Simulation summary

We ran r²SCAN+rVV10 on a single Zr adatom on the Au(100) surface and found that its distance to the closest Au atom at the transition state for the easiest surface hop is 2.51 angstrom, its elevation above the unadsorbed surface's outermost atom at the activated state of the easiest hop is 1.55 angstrom, its net Bader charge at the saddle point of the lowest-energy hopping path is 1.52 e and its adatom spin moment magnitude (Hirshfeld) at the lowest-barrier hopping saddle point is 0.82 μ_B.